formula; symmetry; system; method; result
Pd8SnAs2; P-1; -; GGA-PBEsol; electronic density of states near the Fermi level (within about 0.4 eV) 0.405 states/eV per atom
Ta10CoIr; C2/m; -; TM; "electronic density of states near the Fermi level (within about 0.4 eV) 0.746 states/eV per atom; spin polarization near the Fermi level 5.29 %; maximum atom-resolved spin moment 1.094 μ_B"
NbMoSe3Te; P-3m1; Sb_{Te}, site fraction 1/6; rVV10; electronic density of states near the Fermi level (within about 0.4 eV) 0.497 states/eV per atom
BaAgGaGe2; I-4m2; Pb substituting for Ga, 1 in 5; GGA-PBEsol; electronic density of states near the Fermi level (within about 0.4 eV) 0.340 states/eV per atom